At the DFT (r2SCAN) level, weberite-type Na$_{2}$MgInF$_{7}$ shows an In quadrupolar coupling constant C$_{Q}$ (absolute value) of 140 MHz and a maximum indium nuclear quadrupole resonance (NQR) frequency of 22.3 MHz.
According to DFT (r2SCAN), hexagonal ScRhZn (space group No. 189) has a Zn quadrupolar coupling constant C$_{Q}$ (absolute value) of 15.3 MHz and a maximum zinc nuclear quadrupole resonance (NQR) frequency of 4.39 MHz.
According to DFT (r2SCAN), tetragonal Ti$_{2}$Mn$_{2}$Ir$_{2}$GaGe (space group No. 115) has a Ga quadrupolar coupling constant C$_{Q}$ (absolute value) of 9.31 MHz, a maximum gallium nuclear quadrupole resonance (NQR) frequency of 4.65 MHz, a zz component of the Ge electric-field-gradient tensor in its principal axis system of 3.85 ×10²¹ V/m², an asymmetry parameter η of the Ge EFG tensor of 0.00, a Ge quadrupolar coupling constant C$_{Q}$ (absolute value) of 18.3 MHz and a maximum germanium nuclear quadrupole resonance (NQR) frequency of 3.04 MHz.
According to DFT (r2SCAN), orthorhombic Ba(SeH)F (space group No. 38) has a H quadrupolar coupling constant C$_{Q}$ (absolute value) of 0.118 MHz, a maximum hydrogen nuclear quadrupole resonance (NQR) frequency of 0.088 MHz, a zz component of the Se electric-field-gradient tensor in its principal axis system of 40.7 ×10²¹ V/m², an asymmetry parameter η of the Se EFG tensor of 0.03, a zz component of the F electric-field-gradient tensor in its principal axis system of -1.73 ×10²¹ V/m² and an asymmetry parameter η of the F EFG tensor of 0.25.
At the DFT (r2SCAN) level, orthorhombic MgZn$_{2}$Ga (space group No. 63) shows a Zn quadrupolar coupling constant C$_{Q}$ (absolute value) of 6.37 MHz, a maximum zinc nuclear quadrupole resonance (NQR) frequency of 1.83 MHz, a zz component of the Ga electric-field-gradient tensor in its principal axis system of -1.89 ×10²¹ V/m², an asymmetry parameter η of the Ga EFG tensor of 0.71, a Ga quadrupolar coupling constant C$_{Q}$ (absolute value) of 7.83 MHz and a maximum gallium nuclear quadrupole resonance (NQR) frequency of 4.23 MHz.
At the r²SCAN+U level, monoclinic Li$_{2}$CrF$_{6}$ (space group No. 14) shows a Cr quadrupolar coupling constant C$_{Q}$ (absolute value) of 41.4 MHz and a maximum chromium nuclear quadrupole resonance (NQR) frequency of 20.7 MHz.
According to DFT (r2SCAN), monoclinic Pd$_{8}$GaGe$_{2}$ (space group No. 12) has a Ge quadrupolar coupling constant C$_{Q}$ (absolute value) of 10.7 MHz and a maximum germanium nuclear quadrupole resonance (NQR) frequency of 1.75 MHz.
At the DFT (r2SCAN) level, tetragonal BaPt$_{4}$Ge$_{4}$ (space group No. 87) shows a Ge quadrupolar coupling constant C$_{Q}$ (absolute value) of 43.2 MHz and a maximum germanium nuclear quadrupole resonance (NQR) frequency of 7.18 MHz.
According to DFT (r2SCAN), orthorhombic ScVPt$_{2}$Sn$_{2}$ (space group No. 31) has a V quadrupolar coupling constant C$_{Q}$ (absolute value) of 1.34 MHz and a maximum vanadium nuclear quadrupole resonance (NQR) frequency of 0.264 MHz.
According to DFT (r2SCAN), Ag5ZnGa2 (space group Immm) has a Ga quadrupolar coupling constant C$_{Q}$ (absolute value) of 17.8 MHz and a maximum gallium nuclear quadrupole resonance (NQR) frequency of 8.99 MHz.
At the DFT (r2SCAN) level, orthorhombic ordered MgIn$_{2.5}$Ga$_{0.5}$ (space group No. 63) shows a Ga quadrupolar coupling constant C$_{Q}$ (absolute value) of 19.4 MHz and a maximum gallium nuclear quadrupole resonance (NQR) frequency of 10.2 MHz.
According to DFT (r2SCAN), tetragonal LaNi$_{2}$SbP (space group No. 129) has a Sb quadrupolar coupling constant C$_{Q}$ (absolute value) of 75.7 MHz, a maximum antimony nuclear quadrupole resonance (NQR) frequency of 22.7 MHz, a zz component of the P electric-field-gradient tensor in its principal axis system of -4.01 ×10²¹ V/m² and an asymmetry parameter η of the P EFG tensor of 0.00.
According to r²SCAN+rVV10, monoclinic C$_{12}$H$_{8}$N$_{2}$O$_{4}$S$_{2}$ (space group No. 15) has a S quadrupolar coupling constant C$_{Q}$ (absolute value) of 41.6 MHz and a maximum sulfur nuclear quadrupole resonance (NQR) frequency of 22.9 MHz.
At the r²SCAN+rVV10 level, Zn2InF8 (space group P-1) shows an In quadrupolar coupling constant C$_{Q}$ (absolute value) of 111 MHz and a maximum indium nuclear quadrupole resonance (NQR) frequency of 17.1 MHz.
At the DFT (r2SCAN) level, langasite-type Ba$_{3}$Ga$_{3}$NbSi$_{2}$O$_{14}$ shows a Ga quadrupolar coupling constant C$_{Q}$ (absolute value) of 28.2 MHz, a maximum gallium nuclear quadrupole resonance (NQR) frequency of 14.1 MHz, a zz component of the Nb electric-field-gradient tensor in its principal axis system of -4.96 ×10²¹ V/m², an asymmetry parameter η of the Nb EFG tensor of 0.00, a Nb quadrupolar coupling constant C$_{Q}$ (absolute value) of 38.3 MHz and a maximum niobium nuclear quadrupole resonance (NQR) frequency of 6.39 MHz.
At the r²SCAN+rVV10 level, orthorhombic NH$_{4}$BH$_{4}$ (space group No. 28) shows a B quadrupolar coupling constant C$_{Q}$ (absolute value) of 0.110 MHz and a maximum boron nuclear quadrupole resonance (NQR) frequency of 0.062 MHz.